Calculated properties

We ran r2SCAN+U on Cs3CoF6 in P-1, No. 2 (element: Co) and found that its field gradient Vzz at Co is 22.58 10²¹ V/m², its asymmetry η of the gradient at Co is 0.07, its quadrupole coupling of ⁵⁹Co is 229.3 MHz and its frequency of ⁵⁹Co's highest NQR line is 49.11 MHz.